Computed values

Crystal  experiment  Method  Result
P6₃mc aluminum nitride (0001)A/P6₃/mmc molybdenum disulfide (0001) junction  -  r²SCAN+rVV10 with HSE06 band edges  valence offset (film less substrate) -0.550 eV; conduction offset (film less substrate) 3.65 eV
Fm3̄m titanium nitride (100)/Pm3̄m MgAu (100)  -  r²SCAN+rVV10  work of separation 1.42 J/m²; shortest distance across 2.81 Å; contact potential -1.96 eV
Pnma strontium stannate (010)/R3̄ calcium stannate (011̄2) junction  -  r²SCAN+rVV10 with HSE06 band edges  valence offset (film less substrate) 0.447 eV; conduction offset (film less substrate) -0.782 eV
ZrSSe/molybdenum diselenide van der Waals heterostructure  -  r²SCAN+rVV10 with HSE06 band edges  electron barrier from the lower sheet into the upper -1.08 eV
Ga₀.₆₈₇₅In₀.₃₁₂₅As/aluminum phosphide heterostructure, strained to GaAs (001)  -  HSE06+SOC  electron barrier from the first layer into the second -0.0169 eV; hole barrier from the first layer into the second 1.02 eV; calculated first layer's gap 0.878 eV; calculated second layer's gap 1.89 eV
P6₃/mmc Ti₂AlN (0001)/4H silicon carbide (101̄0)  -  r²SCAN+rVV10  shortest distance across 2.09 Å; interface dipole 0.253 eV
P6₃mc gallium nitride (112̄0)/Pna2₁ zinc germanium nitride (010) junction, coincidence cell 2  the interface of GaN with ZnGeN2: valence band offset = 1.55 eV (ZnGeN2's edge is the higher, film, average of Zn 3d and Ge 3d results, XPS)  r²SCAN+rVV10 with HSE06 band edges  valence offset (film less substrate) 0.162 eV; conduction offset (film less substrate) 0.0966 eV
1L-GaS/magnesium (0001)  -  r²SCAN+rVV10  unrelaxed work of separation 0.204 J/m²; spacing 3.64 Å; work function of the contact 3.91 eV; change of vacuum level on adding the sheet 0.0689 eV